First-principles data

With r2SCAN+U, we obtain for orthorhombic Ti3FeO8 in Immm, no. 71 a ΔH_f of -2.8 eV/atom.
Calculations on tetragonal Pt5ScGe in P4/mmm, no. 123 with LDA yield an average vacancy-set energy of 1.97 eV.
Calculations on triclinic AlZn3MgAsS4 in P1, no. 1 with r2SCAN yield a K_0 of 71 GPa.
With r2SCAN+rVV10, we obtain for hexagonal ScLi3Cl6 in P63/mcm, no. 193 a magnetization M of 0.0 μ_B/atom.
With G0W0 with spin-orbit coupling, we obtain for rhombohedral SrBaSb2O6 in R3, no. 146 a theoretical band gap of 2.1 eV.
Calculations on tetragonal Tc4NbGe2 in P42/mnm, no. 136 with r2SCAN yield a theoretical band gap of 0.0 eV.
With r2SCAN, we obtain for the (110) surface of ScIr2Al in Fm-3m a WF of 4.4 eV.
Calculations on tetragonal MnWTaSi6 in I4mm, no. 107 with r2SCAN yield a mass density of 8.20 g/cm3, a decomposition energy (negative if stable) of 57 meV per atom, a crystal binding energy relative to isolated atoms of 5.52 eV/atom and a total density of states (TDOS) at E_F of 0.24 per eV per atom.
Calculations on AcBeGe in P63/mmc with r2SCAN yield a mass density of 7.46 g/cm3, a decomposition energy (negative if stable) of -31 meV per atom, a crystal binding energy relative to isolated atoms of 4.32 eV/atom and a total density of states (TDOS) at E_F of 0.41 per eV per atom.
With r2SCAN, we obtain for trigonal PtZnTeO6 in P312, no. 149 a magnetization M of 0.0 μ_B/atom.
Calculations on the (110) facet of monoclinic Ti5PtO12 in P2/c, no. 13 with PET-MAD yield a machine learning force field (MLFF) energy of nondissociative H2O adsorption at MLFF-relaxed geometries of -1.92 eV.
Calculations on rhombohedral mercury titanate in R-3, no. 148 with r2SCAN+U+rVV10 yield an elastic shear modulus of 22 GPa and a Young's modulus (Y) of 63 GPa.
With r2SCAN+rVV10, we obtain for GaCr3Te8 in P-3m1 a mass density of 6.55 g/cm3, a decomposition energy (negative if stable) of 77 meV per atom, a crystal binding energy relative to isolated atoms of 3.15 eV/atom and a total density of states (TDOS) at E_F of 0.43 per eV per atom.
With r2SCAN, we obtain for tetragonal BiAlZr6Na in P4/nmm, no. 129 a magnetization M of 0.0 μ_B/atom.
Calculations on triclinic V2K3AsO8 in P1, no. 1 with r2SCAN yield a K_0 of 28 GPa.
With r2SCAN+U+rVV10, we obtain for tetragonal NiLa2BaO5 in P-421m, no. 113 a lowest energy among non-FM spin configurations, referenced to FM of -129 meV per magnetic atom.
Calculations on orthorhombic Ga6RuFe in Cmmm, no. 65 with r2SCAN yield a K_0 of 120 GPa.
With HSE06, we obtain for TaMoO4 in P-421m a largest site-resolved magnetic moment of 1.62 Bohr magnetons, a magnetization of 0.00 T and a lowest energy among non-FM spin configurations, referenced to FM of -32 meV per magnetic atom.
With a search for surface states (r2SCAN), we obtain for Ga2Ge2O7 in P2/m (remark: may differ on a face or cut of like energy) a theoretical energy depth to which empty surface states extend into the bandgap of 0.39 eV, a theoretical energy by which filled surface states extend into the bandgap of 0.88 eV and a theoretical portion of the bandgap spanned by surface states of 1.27 eV.
Calculations on β-dicalcium silicate in P21/c, no. 14 (site: Ca2) with r2SCAN+U, at the excited state's structure yield an energy gap from the Ce³⁺ 5d level up to the bottom of the conduction band of 1.64 eV.
Calculations on tetragonal Gd3Si6N11 in P4bm, no. 100 with r2SCAN yield an elastic shear modulus of 104 GPa and a Young's modulus (Y) of 256 GPa.
Calculations on orthorhombic MoPo2O7 in Pmn21, no. 31 with r2SCAN+rVV10 yield a K_0 of 33 GPa.
Calculations on Cd2SiTe4 in I-4 with HSE06+D3 yield a ΔH_f of -0.3 eV/atom.
Calculations on monoclinic IrRhBi2SrBa3O10 in C2, no. 5 with r2SCAN yield an elastic shear modulus of 40 GPa and a Young's modulus (Y) of 104 GPa.